Computed values

* zinc-blende InP (F-43m, no. 216), -0.75% [001] uniaxial strain: GW (G0W0@LDA) calculated band gap 1.2 eV [observed: unstrained InP (F-43m): band gap 1.29 eV (298 K)]
* TiWN (P4/nmm, no. 129): LAK (remark: doubtful: it includes the strain energy of another functional's geometry) formation energy -0.2 eV/atom